| Formula | Space group | Case | experimental value | Method | Remark | Result |
|---|---|---|---|---|---|---|
| HfSiO4 (hafnium orthosilicate) | P2 | -2.25% strain along [010], no Poisson relaxation | - | PBEsol | doubtful | hole eff. mass (directional harmonic avg.) 2.574 m_0 |
| LiNbO3 (LN) | Amm2 | - | LiNbO3 (hexagonal, R3c): formation enthalpy = -1365.2 kJ/mol, or -2.8299 eV/atom (298 K) | PBEsol | - | formation energy -2.58 eV atom⁻¹ |
| corundum-type rhodium sesquioxide | - | +1.6% equibiaxial strain in (0001) | - | PBEsol | - | effective mass of electrons 2.20 m_0 |
| hexagonal gallium(III) nitride | - | +2.4% equibiaxial strain in (11-20) | unstrained GaN (wurtzite, P63mc): band gap = 3.4 eV (at Γ) | GW (G0W0@PBE) | - | calculated electronic band gap 2.37 eV |
| ordered PbS0.5Se0.5 | Pmmn | under an applied pressure of 1.5 GPa | - | LDA | - | volume 25.2 A^3/atom |
| ScGaAl2N4 | Pm | - | - | HSEsol | - | calculated E_g^dir 4.615 eV |
| Ba3HfTi2O9 | Cmmm | - | - | r2SCAN | - | volume 13.4 A^3/atom |
| SnGeSiN4 | Cm | - | - | PET-OMat-S+D3(BJ) (machine-learned potential) | - | Hill-averaged shear modulus G_H 161.1 GPa; isotropic Young's modulus in the Voigt–Reuss–Hill (VRH) scheme 388.6 GPa |